Computed values

When trigonal Zn3Hg3S2Se4 in P3m1 is calculated with GGA-PBEsol, the elastic stiffness c44 is 16.45 GPa, the ν_H is 0.353, the longitudinal wave speed c_L in a polycrystal is 3.583 km s⁻¹, the polycrystalline transverse sound velocity is 1.709 km s⁻¹ and the θ_D from the mean sound velocity is 197.0 K. We ran rev-vdW-DF2 on monoclinic nickel thiogallate in C2/m (-3% (001) biaxial strain) and found that its average volume per atom is 18.6 Å3/atom. When orthorhombic InPtSr in Pnma is calculated with HSE (remark: doubtful: it includes the strain energy of another functional's geometry), the formation energy per atom is -0.86 eV/atom. We ran GGA-PBEsol on rhombohedral Cu3Pt5 in R-3m and found that its average volume per atom is 13.8 Å3/atom. We ran r²SCAN on cubic InZr3N in Pm-3m (-3% uniaxial strain parallel to [001]) (remark: doubtful) and found that its E_strained − E_unstrained is -1.829 meV/atom. We ran CHGNet 0.3.0 (machine-learned potential) on orthorhombic ordered InGaSn0.5Ge0.5Se3 in Amm2 (+1.5% (001) biaxial strain) and found that its average volume per atom is 25.7 Å3/atom. We ran LDA on tetragonal SrGeS2 in P4/mmm and found that its formation energy per atom is -1.25 eV/atom. When trigonal TiCdSeO6 in P-31c is calculated with r²SCAN, the direction-averaged hole mass m_h (harmonic mean) is 1.544 m_0. We ran HSE on hexagonal ordered Cs2Rb0.5K0.5As in P-62m and found that its calculated min. direct gap is 0.692 eV. When HfVSn2S8 in P3m1 (spins ferromagnetic) is calculated with rVV10, the formation energy per atom is -0.87 eV/atom. When ZrAl3-type InPd3 in I4/mmm (+1.5% uniaxial strain parallel to [001]) is calculated with HSE, the calculated E_g is 0.00 eV. We ran SevenNet-0 (machine-learned potential) on orthorhombic Au2SrGeS2Se2 in P21212 (P21212 configuration, 54% heteroatomic pairs) and found that its average volume per atom is 26.8 Å3/atom. When hexagonal zinc telluride in P6422 (-2% (10-10) biaxial strain) is calculated with bond-order (force field), the E_strained − E_unstrained is 6.674 meV/atom and the average in-plane stress (σ_xx + σ_yy)/2 (tensile > 0) is -2.214 GPa. We ran LDA on cubic GaNiMo6 in Pm-3 and found that its formation energy per atom is -0.09 eV/atom. We ran PET-OMAD-S (machine-learned potential) on tetragonal PbZnTe2 in P4/mmm and found that its shear modulus (VRH average) is 20.85 GPa, its polycrystalline Young's modulus (Hill) is 54.45 GPa, its elastic stiffness c11 is 74.35 GPa, its elastic stiffness c12 is 47.97 GPa, its elastic stiffness c13 is 19.44 GPa and its elastic stiffness c33 is 98.09 GPa. When monoclinic Pb3Se2Te in P2/m is calculated with HSE, the calculated min. direct gap is 0.642 eV.